reactant complex of the gas-phase reaction Ru(acac)2(CO) + SiH3OH → RuH(OSiH3)(acac)2(CO), singlet; second reactant: a molecular model of a lone silanol, in its smallest model; surface modeled: silica; acac: acetylacetonate by PW6B95-D3(BJ)//ωB97X-D3(BJ) (remark: not checked against measurements) -> enthalpy relative to the separated reactants at 298 K -90.6 kJ/mol
reaction Mo((CH3)3CNH)(NH2)* → Mo((CH3)3CNH)(NH)* + H* on Mo/N-terminated β-Mo2N(001) by r2SCAN+rVV10//rev-vdW-DF2 (remark: the same calculation in rev-vdW-DF2 missed its lab check; the program warned about an electronic state) -> energy barrier for the surface reaction from the adsorbed initial state 1.24 eV
gaseous CrOCl, name: chlorooxochromium by ωB97M-V//ωB97X-D3(BJ) -> Cr-centred 3d character of the orbital holding the additional electron in the structurally relaxed anion 44 %, O-centred 2p character of the orbital holding the additional electron in the structurally relaxed anion 43 %, fraction of the excess-electron orbital not spanned by the occupied free-atom shells at the anion equilibrium geometry 9 %, rms radius of the anion orbital holding the extra electron after geometry relaxation 1.4 Å
single Na adatom on a free-standing pristine 1H-MoTe$_2$ monolayer, adatom at its adsorption site, supercell with 63 sheet atoms by r2SCAN+rVV10 (remark: the spin state depends on the k-mesh) -> HOMO level, with the atom-side vacuum level as zero -3.31 eV, ε$_{LUMO}$ relative to E$_{vac}$ on the atom's side -3.16 eV
Ga$_2$O$_3$ in the amorphous phase, O atom (bonded to 3 Ga; 3.22 Å from the defect) at an O vacancy holding one H (charge -1; as H on metal; the missing O was bonded to 3 Ga; nearest metals Ga at 1.5 Å, Ga at 1.7 Å, Ga at 2.2 Å, Ga at 2.9 Å and Ga at 3.4 Å) by LAK on r2SCAN geometries (remark: such values missed their lab check; a learned potential made the glass; metals trap two of the electrons, and in HSE06 such forms are almost never as stable as charge +1; includes a lasting rearrangement of the glass) -> nuclear quadrupole coupling constant C_Q of ¹⁷O 5.79 MHz
monoclinic ZrO2 in P21/c, W on Zr's site, net spin 0 μB at charge +2 and 1 μB at charge +1 by DD-r2SCAN (remark: the host also self-traps holes; such barriers missed their lab check, and real ones can be far lower) -> classical hole-capture energy barrier from the crossing of the configuration-coordinate curves, initial charge +1 1.70 eV, hole capture barrier from Marcus theory (initial charge state +1) 1.40 eV
post-reactive complex for WOF$_4$ + AlH(CH$_3$)$_2$ → WH(O)F$_3$ + Al(CH$_3$)$_2$F (ligand exchange, gas phase), S = 0 by ωB97M-V//ωB97X-D3(BJ) (ωB97X-V for some structures) (remark: not checked against measurements) -> enthalpy relative to the separated reactants at 298 K -182.3 kJ/mol
reduced-density amorphous InGaZnO$_4$ (ρ = 5.53 g cm⁻³), In atom (neighbours O at 2.12, 2.16, 2.18, 2.22 and 2.33 Å; nearest metal Ga at 2.97 Å; 5.89 Å from the defect) at an O vacancy (charge +1; the missing O was bonded to 1 Ga and 2 Zn; nearest metals Ga at 1.8 Å, Zn at 1.9 Å, Zn at 2.2 Å, Zn at 3.2 Å and Zn at 3.5 Å) by LAK on r2SCAN geometries (remark: not checked against measurements; a learned potential made the glass; the isotropic part lacks core polarization; this form is never the stable one in HSE06) -> ¹¹⁵In hyperfine tensor average (A$_{xx}$ + A$_{yy}$ + A$_{zz}$)/3 600 MHz, weakest principal hyperfine coupling to the indium-115 nucleus 566 MHz, principal value of A(¹¹⁵In) with the second-largest magnitude 567 MHz, ¹¹⁵In hyperfine coupling tensor principal component (largest in magnitude) 666 MHz
polar o-ZrO$_2$ with 3.12% of the cations replaced by Ca and 1.56% of the O sites left vacant as compensation, (001) film with ε$_{xx}$ = ε$_{yy}$ = +1% in the film plane, one Zr$_{31}$CaO$_{63}$ SQS supercell, homogeneous reversal, former spacer layers carrying the polarization afterwards and former polar layers acting as spacers by r2SCAN+rVV10 (remark: not checked against measurements) -> polarization switching barrier 38.1 meV per formula unit, energy of the polarization-reversed state with respect to the starting state, for a fixed dopant arrangement 14.8 meV per formula unit, ferroelectric polarization P$_s$ along c, half of the total reversal 2P_s 45.8 μC/cm²
BN in F-43m, Hf on B's site by DD-RSH-CAM (remark: spin-orbit coupling matters here, and is left out; less sure for a partly filled d or f shell; this method missed its lab check) -> (+1/0) thermodynamic transition level above the valence band edge 5.61 eV, (+1/0) thermodynamic transition level below the conduction band edge 0.94 eV
reaction of HF with the arsenic-doped oxide model cluster Si(OH)$_3$-OAs(OH)$_2$ in water that breaks the Si–O bond, associative attack at 1 molar etchant, with 3 more water molecules included explicitly by ωB97M-V/SMD//B3LYP-D4 (remark: this method missed its lab check) -> relative electronic energy of the pre-reactive complex (separated reactants set to zero) -44.1 kJ/mol, electronic energy of the Si–F bond-forming first transition state with respect to the separated reactants -11.6 kJ/mol, electronic energy change on forming the intermediate adduct from the isolated reactants -36.6 kJ/mol, relative electronic energy of transition state 2 (Si-O scission and H transfer, separated reactants as zero) -20.4 kJ/mol, electronic energy change from the isolated reactants to the product complex -69.3 kJ/mol
IrO_ads on iridium (211) by r2SCAN+rVV10//rev-vdW-DF2 (remark: the same calculation in rev-vdW-DF2 missed its lab check) -> formation energy referenced to solid Ir and gas-phase H$_2$O and H$_2$ 0.20 eV